[rev-vdW-DF2] reaction C5H6* → C5H5* + H* on the Mo(110) surface (remark: this method missed its lab check): activation energy (E_a) relative to the adsorbed reactant state = 0.25 eV, TS energy vs. gas-phase reactant = -2.27 eV
[r2SCAN+rVV10//rev-vdW-DF2] reaction chain-C6* → 2 CCC* on Al-terminated γ-TiAl(110), chain-C6: a chain of bare carbon atoms (remark: the same calculation in rev-vdW-DF2 missed its lab check; the slab's lower magnetic state isn't used): activation energy (E_a) relative to the adsorbed reactant state = 1.43 eV
[r2SCAN+rVV10//rev-vdW-DF2] SiCl₃N(CH₃)₂(ads) → SiCl₂N(CH₃)₂(ads) + Cl(ads) on C54-TiSi₂(131) (Si/Ti termination, a < b < c) (remark: the same calculation in rev-vdW-DF2 missed its lab check): activation energy (E_a) relative to the adsorbed reactant state = 0.22 eV, TS energy vs. gas-phase reactant = -1.05 eV
[optB88-vdW//rev-vdW-DF2] N-transfer step from adsorbed HCN to the Ru(101̄1) surface, HCN* → CH* + N* (remark: the same calculation in rev-vdW-DF2 missed its lab check): activation energy (E_a) relative to the adsorbed reactant state = 0.92 eV, TS energy vs. gas-phase reactant = -1.38 eV
[optB88-vdW//rev-vdW-DF2] the reaction AlHBr2* → AlBr2* + H* on W(110) (remark: the same calculation in rev-vdW-DF2 missed its lab check): activation energy (E_a) relative to the adsorbed reactant state = 0.23 eV, TS energy vs. gas-phase reactant = -2.67 eV
[optB88-vdW//rev-vdW-DF2] Ni(PF₃)_ads → Ni_ads + PF₃_ads on Ni/Si-terminated NiSi(111) (remark: the same calculation in rev-vdW-DF2 missed its lab check): activation energy (E_a) relative to the adsorbed reactant state = 0.95 eV
[r2SCAN+rVV10//rev-vdW-DF2] H-transfer step from adsorbed C₂H₅ to the Ir(111) surface, C₂H₅* → C₂H₄* + H* (remark: the same calculation in rev-vdW-DF2 missed its lab check): activation energy (E_a) relative to the adsorbed reactant state = 0.36 eV
[RPBE//rev-vdW-DF2] O-elimination step cyclo[CH(O)CHCHCHCHCHCHCH]* → cyclo[CHCHCHCHCHCHCHCH]* + O* on an Cu(111) slab: activation energy (E_a) relative to the adsorbed reactant state = 0.12 eV
[optB88-vdW//rev-vdW-DF2] elementary step MoOI₄* → MoI₄* + O* on Si-terminated MoSi₂(101̄1) (hexagonal phase) (remark: the same calculation in rev-vdW-DF2 missed its lab check; the saddle has no imaginary mode on a rigid slab; further bonds break past the saddle): activation energy (E_a) relative to the adsorbed reactant state = 0.26 eV, TS energy vs. gas-phase reactant = -3.56 eV
[optB88-vdW//rev-vdW-DF2] surface reaction Al(CH₃CH(CH₂)CH₃)F(ads) → Al(CH₃CH(CH₂)CH₃)(ads) + F(ads) on Al₃Ta(110) with Al termination (remark: the same calculation in rev-vdW-DF2 missed its lab check; the top lies below the separated reactants or products): activation energy (E_a) relative to the adsorbed reactant state = 0.61 eV
[r2SCAN+rVV10//rev-vdW-DF2] the reaction Rh(C2H5)F5* → RhF5* + C2H5* on Rh(111) (remark: the same calculation in rev-vdW-DF2 missed its lab check; the energy of spin polarization is rev-vdW-DF2's; may be too high, as its change with spin is borrowed; a much lower path may exist; the slab's lower magnetic state isn't used): activation energy (E_a) relative to the adsorbed reactant state = 1.17 eV
[optB88-vdW//rev-vdW-DF2] the reaction CCHCHCHC* → CCHCHCC* + H* on Al/Ni-terminated NiAl(110) (remark: the same calculation in rev-vdW-DF2 missed its lab check; a much lower path may exist): activation energy (E_a) relative to the adsorbed reactant state = 2.14 eV
[rev-vdW-DF2] reaction star-C4* → CCC* + C* on Si-terminated tetragonal WSi2(112), star-C4: three bare carbon atoms around a fourth (remark: this method missed its lab check; the surface itself rearranges): activation energy (E_a) relative to the adsorbed reactant state = 0.80 eV
[RPBE//rev-vdW-DF2] scission of surface-bound CH₂CNCH₂ into surface-bound CH₂N and CH₂C on the Al termination of θ-CuAl₂(001) (remark: the surface itself rearranges; the barrier may be too low, as DFT didn't follow the whole path): activation energy (E_a) relative to the adsorbed reactant state = 1.15 eV
[r2SCAN+rVV10//rev-vdW-DF2] CH₃OH(a) → CH₃O(a) + H(a) on the Si-terminated (110) face of Mo₃Si (remark: the same calculation in rev-vdW-DF2 missed its lab check): activation energy (E_a) relative to the adsorbed reactant state = 0.87 eV, TS energy vs. gas-phase reactant = 0.03 eV